First-principles data

[harmonic transition-state theory on optB88-vdW//rev-vdW-DF2] the reaction O2* → 2 O* on Rh(111) precovered with 4.0 Cl per nm², 1.01 nm² cell (remark: the same calculation in rev-vdW-DF2 missed its lab check on clean surfaces' barriers; any barrier to entering the layer is left out): log10 of the probability of reaction per impinging gas molecule at 300 °C, provided the layer does not block it = 0.0